Task: estimate the PBE result for an orthorhombic BaHfTe3(100) slab [Pnma, #62] (16.1 Å film) (remark: doubtful: it includes the strain energy of another functional's geometry).
Answer: γ_surf 0.31 J/m^2

Task: estimate the PET-MAD-S 1.6 (machine-learned potential) result for a hexagonal NbSiC2(11-20) slab [P6_3mc, #186] (6.4 Å film).
Answer: γ_surf 1.88 J/m^2

Task: estimate the vdW-DF-cx result for the (001) surface of rutile SnO2 [P42/mnm] (8.0 Å film) (remark: doubtful: it includes the strain energy of another functional's geometry).
Answer: γ_surf 2.13 J/m^2

Q: What does CHGNet 0.3.0 (machine-learned potential) give for a hexagonal Sc4CdPb(11-20) slab [P-6m2, #187] (5.0 Å film)?
A: The γ_surf is 0.64 J/m^2.

Q: What does PBE+D3 give for a 2H-ZnS(11-20) slab (3.8 Å film) (remark: doubtful: it includes the strain energy of another functional's geometry)?
A: The γ_surf is 0.65 J/m^2.

Q: What does PBE give for a hexagonal Al2CO(11-20) slab [P-6m2, #187] (8.6 Å film) (remark: doubtful: it includes the strain energy of another functional's geometry)?
A: The γ_surf is 1.18 J/m^2.

Q: What does PBEsol give for an orthorhombic ordered Ta0.5Nb0.5P(100) slab [Imm2, #44] (6.6 Å film)?
A: The γ_surf is 2.95 J/m^2.

Task: estimate the r²SCAN result for a hexagonal AcN(10-10) slab [P6_3mc, #186] (11.0 Å film).
Answer: γ_surf 0.77 J/m^2

Task: estimate the TPSS result for the (111) surface of ceria (CeO2) [Fm-3m] (6.3 Å film) (remark: doubtful: it includes the strain energy of another functional's geometry).
Answer: γ_surf 0.72 J/m^2
In experiments on CeO2 (Fm-3m), the mean surface energy is 0.86 J/m² (surface enthalpy, hydrated surface, averaged over facets, calorimetry on nanoparticles).

Q: What does PW91 give for a monoclinic Co6Pd(100) slab [C2/m, #12] (11.7 Å film) (remark: doubtful: it includes the strain energy of another functional's geometry)?
A: The γ_surf is 2.75 J/m^2.

Task: estimate the PBEsol result for a cubic RhAl3(111) slab [Pm-3m, #221] (6.7 Å film).
Answer: γ_surf 0.94 J/m^2

Task: estimate the PBE result for the (110) surface of CsCl-type CsH [Pm-3m] (16.3 Å film).
Answer: γ_surf 0.15 J/m^2

Q: What does PBE give for a layered LiCoO2(11-20) slab (7.0 Å film) (remark: doubtful: it includes the strain energy of another functional's geometry)?
A: The γ_surf is 2.21 J/m^2.

Q: What does PBE+D3(BJ) give for an orthorhombic ordered AlP0.6As0.4(100) slab [Imm2, #44] (7.9 Å film) (remark: doubtful: it includes the strain energy of another functional's geometry)?
A: The γ_surf is 1.10 J/m^2.

Q: What does MACE-MPA-0 (machine-learned potential) give for a rhombohedral NiCoSi4(11-20) slab [R-3m, #166] (3.8 Å film)?
A: The γ_surf is 1.46 J/m^2.

Task: estimate the PBE result for the (0001) surface of GaP [R-3m] (6.3 Å film) (remark: doubtful: it includes the strain energy of another functional's geometry).
Answer: γ_surf 1.02 J/m^2
In experiments on GaP (F-43m), the surface energy is 2 J/m² (single crystal, (111) face, indentation bend fracture).